First-principles data

## purple plague (AuAl₂), (110) surface plane, half a plane of AuAl₂ termination above AuAl₂
r²SCAN results
average surface stress (fxx + fyy)/2 (positive in tension): 0.3 N/m

## NiCuSb2 (P-3m1), (10-11) surface, ending in half a plane of Ni over Sb
r²SCAN results
average surface stress (fxx + fyy)/2 (positive in tension): 0.8 N/m

## La3Y2Mg3 (Immm), (011) surface, ending in half a plane of Mg over La and Y
r²SCAN results
average surface stress (fxx + fyy)/2 (positive in tension): 0.6 N/m

## AgIn₂AsTe₂ (No. 119), (001) surface plane, half a plane of Ag termination above Te
r²SCAN+rVV10 results
average surface stress (fxx + fyy)/2 (positive in tension): 0.0 N/m

## Zr₃Al₂O (No. 213), (100) surface plane, Zr termination above Al
r²SCAN results
average surface stress (fxx + fyy)/2 (positive in tension): 1.5 N/m

## BaAu₂SnS₄ (No. 20), (011) surface plane, AuS₂ termination above 2 S
r²SCAN+rVV10 results
average surface stress (fxx + fyy)/2 (positive in tension): 0.9 N/m

## AgIn₅Te₈ (No. 111), (103) surface plane, half a plane of AgIn termination above 2 Te
r²SCAN+rVV10 results
average surface stress (fxx + fyy)/2 (positive in tension): 0.2 N/m

## Ca₃Pd₂ (No. 148), (10-11) surface plane, Pd termination above Ca
r²SCAN results
average surface stress (fxx + fyy)/2 (positive in tension): 0.1 N/m

## SrSiS₃ (No. 12), (11-1) surface plane, S termination above S and SiS
r²SCAN results
average surface stress (fxx + fyy)/2 (positive in tension): 0.6 N/m

## Mo₂B₃ (No. 63), (131) surface plane, B termination above MoB, B and Mo
r²SCAN results
average surface stress (fxx + fyy)/2 (positive in tension): 5.4 N/m

## ScTe (P63/mmc), (10-11) surface, ending in half a plane of Te over Te and Sc
r²SCAN results
average surface stress (fxx + fyy)/2 (positive in tension): 1.1 N/m

## Y₅PtBi₂ (No. 62), (010) surface plane, Bi termination above Y
r²SCAN+rVV10 results
average surface stress (fxx + fyy)/2 (positive in tension): 2.0 N/m